crystal  space group  system  theory  remark  result
Zn6S3Se2Te  P3m1  In substituting for Zn (site 4 of 6), 1 in 18  r²SCAN  -  lattice parameter a 3.988 Å; c 19.64 Å; avg. dopant–NN distance (4 neighbors) 2.695 Å; atomic volume change ΔΩ/Ω0 2.326 %
trigonal PtCuAl  P-3m1  -  r²SCAN  -  average volume per atom 13.6 Å³/atom
tetragonal HfCo2B2  I4/mmm  -  r²SCAN  -  lattice parameter a 3.437 Å; c 8.468 Å
triclinic NbVO5  P-1  -  PBEsol  -  average volume per atom 11.0 Å³/atom
monoclinic BaSrRhO3  C2/m  (100) slab, 13.0 Å thick film  HSE06  -  calculated VBM–CBM gap 0.00 eV
WMo2CrN4  P-6m2  (11-20) surface, 7.0 Å film  r²SCAN  -  E_vac − EF 4.40 eV
hexagonal LaPtCu4  P-6m2  -  r²SCAN  -  lattice parameter a 5.181 Å; c 4.180 Å
monoclinic Sr6GeN2  C2/m  (110) slab, 9.5 Å thick film  PBEsol  -  DOS near EF (about ±0.2 eV) 0.617 states/eV per atom
tetragonal CoCu8  I4/mmm  (101) slab, 9.7 Å thick film  HSE06  -  magnetic moment per atom 0.23 μB/atom
tetragonal Cs2ScCl5  P4/mmm  magnesium incorporated on the scandium sublattice (MgSc), 1 in every 4 substituted  vdW-DF2  doubtful: it includes the strain energy of another functional's geometry  energy of substitution 3.64 eV
tetragonal Rb2CuAuCl2Br4  I4/mmm  sulfur incorporated on the bromine sublattice (SBr), 1 in every 12 substituted  r²SCAN  -  energy of substitution 1.91 eV
Ruddlesden-Popper Ba2ZrO4  I4/mmm  tungsten incorporated on the zirconium sublattice (WZr), 1 in every 5 substituted  r²SCAN  doubtful: differences from other cells or methods may come from unequal k-meshes, smearings or other settings  highest spin magnetic moment among all atomic sites 0.925 Bohr magnetons